First-principles data

clean tungsten (110) surface, tetrakis(dimethylamido)hafnium adsorbed on a full inhibitor layer of butanethiol (bound by BuSH → C4H9* + S* + ½ H2; 2.7 per nm²), less one molecule per cell,, 1.48 nm² periodic slab model | transition-state theory on r2SCAN+rVV10 (remark: not checked against measurements; the inhibitors move aside, over an unknown barrier; with estimated vibrations) | Arrhenius activation energy Ea,des for desorption of the intact molecule, T = 250 °C 1.24 eV | log10 of the prefactor of molecular desorption in s⁻¹ at 250 °C 23.7 | log10(k_des/s⁻¹) for molecular desorption at 150 °C 8.9 | log10(k_des/s⁻¹) for molecular desorption at 250 °C 11.7
Hf₀.₂₅Zr₀.₇₅O₂ (polar orthorhombic Pca2₁) doped with Gd on 12.5% of the cation sublattice and charge-balanced by vacancies on 3.12% of O sites, no applied stress, random alloy modelled by one Zr₂₁Hf₇Gd₄O₆₂ SQS, single-domain, axis convention: 1 the longest axis, 3 parallel to P on the fluorite-referenced branch | r2SCAN+rVV10 (remark: not checked against measurements; the polar phase is strongly distorted; a more distorted form of the stress-free polar phase is lower; linear only in small strains) | e31 piezoelectric coefficient -1.48 C m⁻² | e32 piezoelectric coefficient -1.06 C m⁻² | e15 piezoelectric coefficient 0.05 C m⁻² | e24 piezoelectric coefficient 0.78 C m⁻²
diamond cubic silicon [Fd3̄m], substitutional iridium, charge-state-specific ground-state geometry | hybrid DFT (HSE06) | hydrostatic strain-induced shift in formation energy for charge state q = 0 at ΔV/V = -1.5% -27 meV | hydrostatic strain-induced shift in formation energy for charge state q = 0 at ΔV/V = +1.5% 27 meV | change in defect formation energy at -2% biaxial strain in the (001) plane, most favorable orientation, charge state 0 -170 meV | change in defect formation energy at +2% biaxial strain in the (001) plane, most favorable orientation, charge state 0 -44 meV | strain-induced shift in formation energy for the lowest-energy defect orientation, uniaxial stress along [110], -1% strain, q = 0 -41 meV
SiMe4 adsorbed on amorphous SiO2 with 4.1 Si-CH3 per nm², molecular adsorbate, areal density 0.69 nm⁻² | HSE06-D3//r2SCAN+rVV10 (remark: not checked against measurements; one small patch, and a learned potential made the glass) | adsorption energy (negative if bound) -0.48 eV
OH-terminated amorphous HfO₂ (6.7 OH nm⁻²), reaction OH* + MeSO3H → O3SMe* + H2O (MeSO3H = methanesulfonic acid), A = 1.19 nm², P = 10 Pa | transition-state theory on optB88-vdW//r2SCAN+rVV10 (remark: r2SCAN+rVV10 missed its lab check on sticking probabilities; no saddle was found; one patch of a glass that a learned potential made; other bonds change too; with estimated vibrations) | common logarithm of the net per-site reaction rate in s⁻¹ at 150 °C, competition from other reactions ignored 4.4 | common logarithm of the net per-site reaction rate in s⁻¹ at 250 °C, competition from other reactions ignored 4.1 | common logarithm of the net per-site reaction rate in s⁻¹ at 350 °C, competition from other reactions ignored 3.2 | common logarithm of the net per-site reaction rate in s⁻¹ at 450 °C, competition from other reactions ignored 3.1
the reaction CH2OH* → CHOH* + H* on Mo(111) | harmonic transition-state theory on RPBE//rev-vdW-DF2 | lg(k_fwd/s⁻¹) at 200 °C 7.3 | lg(k_fwd/s⁻¹) at 300 °C 8.3 | lg(k_fwd/s⁻¹) at 400 °C 9.0 | log10(k_rev/s⁻¹) at 300 °C, per site at unit coverages 7.0
bilayer of WSSe (S-W-Se from the bottom) on MoSe2 midway between AbA BcB and AbA CaC stacking, stacking sequence read from the bottom up, capital letters denote anions, lattice-matched by strain | r2SCAN+rVV10 (remark: not checked against measurements) | energy difference ΔE with respect to the AbA BcB stacking order 17.24 meV per unit cell | interlayer gap Δz between the interfacial atomic planes 3.293 Å | out-of-plane potential difference (top minus bottom, in vacuum) 668.8 mV
vapor-phase conversion of Co(CH₂CHCH₂)(CO)₃ and BH₃ into CoH(CO)₃ and BH₂CH₂CHCH₂ by exchange of ligands | ωB97X-D3(BJ) | bond length r(Co–C) (reactant 1, reacting bond) 1.99 Å | Co–C Mayer bond order in the first reactant (reacting bond) 1.93 | Co Hirshfeld charge (first reactant) -0.02 e | B–H interatomic distance for the bond undergoing reaction in the second reactant 1.20 Å | Mayer bond order of the second reactant's reacting boron–hydrogen bond 0.98 | Hirshfeld charge at the B center of the second reactant 0.18 e
c-CCH(O)CHCHCH/Rh(211) | rev-vdW-DF2 | shortest O–Rh bond length between adsorbate and surface 2.09 Å | shortest C–Rh bond length between adsorbate and surface 2.02 Å | length of the O–C bond in the adsorbed state 1.42 Å | max. C-C bond length (adsorbate) 1.54 Å
OH-terminated amorphous TiO₂ (4.1 OH nm⁻²), reaction O-H* + Ti(NMe2)4 → O-Ti(NMe2)3* + HNMe2 (Ti(NMe2)4 = tetrakis(dimethylamido)titanium), A = 1.46 nm², P = 10 Pa | transition-state theory on optB88-vdW//r2SCAN+rVV10 (remark: r2SCAN+rVV10 missed its lab check on sticking probabilities; an upper limit; no saddle was found; one patch of a glass that a learned potential made) | log10 of the reaction probability per surface collision at 250 °C 0.0
amorphous Ga-Zn oxide (Ga:Zn = 1:5), O atom (neighbours Ga at 1.86 Å (which has 3 O), Zn at 1.98 Å (4 O), Zn at 2.14 Å (4 O), Zn at 2.22 Å (4 O); 2.78 Å from the defect) at an O vacancy (charge +1; the missing O was bonded to 1 Ga and 2 Zn; nearest metals Ga at 1.7 Å, Zn at 1.9 Å, Zn at 2.3 Å, Zn at 3.3 Å and Zn at 3.6 Å) | HSE06 on r2SCAN geometries (remark: a learned potential made the glass; the structure isn't a minimum in HSE06; this form is never the stable one in HSE06) | atomic s spin population ρs in the PAW sphere 0.004 electrons | atomic p spin population (PAW sphere) 0.057 electrons
alpha-Al2O3 [R-3c], Cr on Al's site, in its lowest form at each charge | hybrid DFT (HSE06) (remark: the supercell may bias an open shell's anisotropy; not checked against measurements) | minimum principal component of the elastic dipole tensor, charge state -1, Fermi level at the valence band maximum (positive for expansion) 5.4 eV | middle eigenvalue of the elastic dipole tensor, charge state -1, EF at the valence band maximum (positive for lattice expansion) 14.1 eV | largest eigenvalue of the defect force-dipole tensor at charge -1, with the Fermi level at the valence band edge (positive when the defect expands the lattice) 18.6 eV
nitrogen incorporated in place of oxygen in an amorphous In-Ga-O network (In-to-Ga ratio of 1 to 2), O site originally coordinated by Ga (1.84 Å) and two In (2.11 and 2.19 Å) | hybrid DFT (HSE06) (remark: a learned potential made the glass; not checked against measurements, and a related check on crystals missed; a single hole may be bound too weakly; one site in one model; includes a lasting rearrangement of the glass) | defect correlation energy U_eff -0.27 eV
polar orthorhombic (Pca21) HfO2 with Si on 6.25% of the cation sites, with the dopants filling adjacent cation planes in turn, normal to the polar phase's c axis, stress-free, Hf30Si2O64 cell, uniform polarization reversal with the polar and spacer layers swapping roles | DFT (r2SCAN) (remark: not checked against measurements) | E_reversed − E_initial (dopants fixed in place) -9.5 meV per formula unit | Ps = ΔP/2 along the c axis 43.7 μC/cm²
low-density amorphous InGaZnO₄ (5.53 g/cm³), Zn atom (bonded to 4 O; 2.37 Å from the defect) at interstitial H (charge -1; as a hydroxyl; nearest metals Zn at 2.4 Å, Zn at 2.4 Å, Ga at 2.5 Å, In at 2.9 Å and Ga at 2.9 Å) | DFT (r2SCAN) (remark: such values missed their lab check; a learned potential made the glass; metals trap two of the electrons, and in HSE06 such forms are almost never as stable as charge +1; includes a lasting rearrangement of the glass) | ⁶⁷Zn quadrupolar coupling constant C_Q -15.0 MHz | EFG asymmetry parameter η 0.58
AlH2(iPr-amd) adsorbed on Al/Ni-terminated NiAl(110), iPr-amd: N,N'-diisopropylacetamidinate | optB88-vdW//rev-vdW-DF2 (remark: the same calculation in rev-vdW-DF2 missed its lab check on binding energies) | Gibbs free energy change on adsorption (harmonic) at 200 °C and 10 Pa -0.81 eV | Gibbs free energy change on adsorption (harmonic) at 300 °C and 10 Pa -0.53 eV | Gibbs free energy change on adsorption (harmonic) at 400 °C and 10 Pa -0.24 eV